Computed values

r²SCAN gives Ac1 B6 [Pm-3m, #221] a volumetric mass density of 6.53 g/cc, an energy relative to the most stable decomposition products of -264 meV atom⁻¹, an E_coh per atom of 6.42 eV/atom and a DOS at the Fermi level of 0.10 per eV per atom.

r²SCAN predicts that Cd1 Ge3 Li6 S4 Se4 Te2 [Pc, #7] has a volumetric mass density of 3.69 g/cc, an energy relative to the most stable decomposition products of 4 meV atom⁻¹ and an E_coh per atom of 3.33 eV/atom.

r²SCAN predicts that Bi4 Hf4 Mn7 [P-3m1, #164] has a volumetric mass density of 10.30 g/cc, an energy relative to the most stable decomposition products of 95 meV atom⁻¹, an E_coh per atom of 3.88 eV/atom and a DOS at the Fermi level of 0.49 per eV per atom.

r²SCAN predicts that Ge1 O4 Pb1 [I4_1/a, #88] has a volumetric mass density of 8.42 g/cc, an energy relative to the most stable decomposition products of 79 meV atom⁻¹ and an E_coh per atom of 4.34 eV/atom.

r²SCAN+rVV10 predicts that K1 Se4 Zr2 [Cmcm, #63] has a volumetric mass density of 4.34 g/cc, an E_coh per atom of 4.94 eV/atom and a DOS at the Fermi level of 0.186 per eV per atom.

r²SCAN predicts that Al2 Ir1 Os1 Zn1 [I4mm, #107] has a volumetric mass density of 12.31 g/cc, an energy relative to the most stable decomposition products of 102 meV atom⁻¹, an E_coh per atom of 5.31 eV/atom and a DOS at the Fermi level of 0.23 per eV per atom.

r²SCAN predicts that C7 Y4 [P2_1/c, #14] has a volumetric mass density of 4.58 g/cc, an energy relative to the most stable decomposition products of -36 meV atom⁻¹, an E_coh per atom of 6.79 eV/atom and a DOS at the Fermi level of 0.00 per eV per atom.

r²SCAN+rVV10 predicts that As2 Ge5 Pt1 [P-1, #2] has a volumetric mass density of 7.29 g/cc, an energy relative to the most stable decomposition products of 80 meV atom⁻¹ and an E_coh per atom of 4.21 eV/atom.

r²SCAN gives Ga2 Ge7 Mo6 [R-3, #148] a volumetric mass density of 7.93 g/cc, an E_coh per atom of 4.38 eV/atom and a DOS at the Fermi level of 0.373 per eV per atom.

r²SCAN gives Mn1 Rh1 Te4 [P2_1/m, #11] a volumetric mass density of 7.22 g/cc, an energy relative to the most stable decomposition products of 52 meV atom⁻¹, an E_coh per atom of 3.35 eV/atom and a DOS at the Fermi level of 0.41 per eV per atom.

r²SCAN+rVV10 gives NiAs-type BaO [P6_3/mmc, #194] a volumetric mass density of 6.11 g/cc and an E_coh per atom of 5.25 eV/atom. Experiment gives BaO (Fm-3m) a cohesive energy of 5.12 eV per atom (atomization enthalpy at 298 K, from measured heats, thermochemical cycle). Experiment gives BaO (cubic, Fm-3m) a density of 5.992 g/cm³ (single crystal, 298 K).

r²SCAN+rVV10 predicts that Li3In3SiTe4Se4 [Pc] has a volumetric mass density of 4.54 g/cc, an energy relative to the most stable decomposition products of 38 meV atom⁻¹ and an E_coh per atom of 3.30 eV/atom.

r²SCAN predicts that Ag8 O27 Ru8 [P1, #1] has a volumetric mass density of 6.91 g/cc, an energy relative to the most stable decomposition products of 15 meV atom⁻¹, an E_coh per atom of 4.23 eV/atom and a DOS at the Fermi level of 0.29 per eV per atom.

r²SCAN gives Hf4Ru5Si [P4/mmm] a volumetric mass density of 12.97 g/cc, an energy relative to the most stable decomposition products of 65 meV atom⁻¹, an E_coh per atom of 6.95 eV/atom and a DOS at the Fermi level of 0.14 per eV per atom.

r²SCAN gives Cd1 N1 Ti2 [P6_3/mmc, #194] a volumetric mass density of 6.47 g/cc, an energy relative to the most stable decomposition products of -16 meV atom⁻¹, an E_coh per atom of 4.92 eV/atom and a DOS at the Fermi level of 0.48 per eV per atom.

r²SCAN+rVV10 gives Ba3 Ge1 O1 [Pbcm, #57] a volumetric mass density of 5.46 g/cc, an energy relative to the most stable decomposition products of -32 meV atom⁻¹ and an E_coh per atom of 4.28 eV/atom.

r²SCAN gives Nb3 O20 V7 [Cm, #8] a volumetric mass density of 5.05 g/cc, an energy relative to the most stable decomposition products of 14 meV atom⁻¹, an E_coh per atom of 6.37 eV/atom and a DOS at the Fermi level of 0.17 per eV per atom.

r²SCAN predicts that NaBiO3 [R-3c] has a volumetric mass density of 6.36 g/cc, an energy relative to the most stable decomposition products of 15 meV atom⁻¹ and an E_coh per atom of 3.64 eV/atom. In the lab, NaBiO3 (R-3) shows a density of 6.5 g/cm³ (given as relative density).

r²SCAN gives Zr3GeO8 [I-42m] a volumetric mass density of 5.96 g/cc, an energy relative to the most stable decomposition products of 2 meV atom⁻¹ and an E_coh per atom of 6.89 eV/atom.

r²SCAN+rVV10 gives Mg14 Se16 Sn1 [I4/mmm, #139] a volumetric mass density of 4.37 g/cc, an energy relative to the most stable decomposition products of 21 meV atom⁻¹ and an E_coh per atom of 3.68 eV/atom.

r²SCAN+rVV10 predicts that TcGaAl [P3212] has a volumetric mass density of 7.61 g/cc, an E_coh per atom of 4.85 eV/atom and a DOS at the Fermi level of 0.626 per eV per atom.

r²SCAN predicts that Co1 P1 Tb1 [P6_3/mmc, #194] (spin-restricted) has a volumetric mass density of 8.19 g/cc and a DOS at the Fermi level of 0.923 per eV per atom.

r²SCAN gives Ag4 O24 Sr15 [P2, #3] a volumetric mass density of 5.39 g/cc and an E_coh per atom of 4.59 eV/atom.

r²SCAN+rVV10 predicts that In2Te5(I) has a volumetric mass density of 5.87 g/cc, an energy relative to the most stable decomposition products of -11 meV atom⁻¹ and an E_coh per atom of 2.85 eV/atom.

r²SCAN+rVV10 predicts that As2 Be2 Ge3 Te1 [P-4m2, #115] has a volumetric mass density of 5.07 g/cc, an energy relative to the most stable decomposition products of 14 meV atom⁻¹ and an E_coh per atom of 3.80 eV/atom.

r²SCAN+rVV10 predicts that O1 Pb1 [Pnma, #62] has a volumetric mass density of 9.87 g/cc, an energy relative to the most stable decomposition products of 35 meV atom⁻¹ and an E_coh per atom of 4.21 eV/atom. Experimentally, O1 Pb1 (phase not stated) has a density of 9.53 g/cm³ (specific gravity; yellow lead oxide, sold as litharge) and a cohesive energy of 661.5 kJ/mol (standard enthalpy of atomisation at 298 K).

r²SCAN gives O6 Tl3 Y1 [Ia-3, #206] a volumetric mass density of 8.82 g/cc, an energy relative to the most stable decomposition products of 32 meV atom⁻¹ and an E_coh per atom of 4.26 eV/atom.

r²SCAN gives FeBe2 [P63/mmc] a volumetric mass density of 4.73 g/cc, an energy relative to the most stable decomposition products of -87 meV atom⁻¹, an E_coh per atom of 4.32 eV/atom and a DOS at the Fermi level of 0.28 per eV per atom.

r²SCAN+rVV10 gives Hg10TcSiSe4S8 [P1] a volumetric mass density of 7.31 g/cc, an energy relative to the most stable decomposition products of 226 meV atom⁻¹ and an E_coh per atom of 2.39 eV/atom.

r²SCAN gives Al1 Ir1 W1 [F-43m, #216] a volumetric mass density of 12.97 g/cc, an energy relative to the most stable decomposition products of 296 meV atom⁻¹, an E_coh per atom of 6.62 eV/atom and a DOS at the Fermi level of 0.06 per eV per atom.

r²SCAN gives As2 S6 Ta9 [P-62m, #189] a volumetric mass density of 10.72 g/cc, an energy relative to the most stable decomposition products of 152 meV atom⁻¹, an E_coh per atom of 6.34 eV/atom and a DOS at the Fermi level of 0.32 per eV per atom.

LDA gives Au5 Bi2 Sb4 [P-3m1, #164] a volumetric mass density of 12.02 g/cc, an energy relative to the most stable decomposition products of 33 meV atom⁻¹ and a DOS at the Fermi level of 0.42 per eV per atom.